Calculated properties

Q: What does SevenNet-l3i5 (machine-learned potential) give for Rb4H2O2BrCl (space group Pm)?
A: The lowest optical phonon at the zone centre (negative if imaginary) is 34.42 cm⁻¹.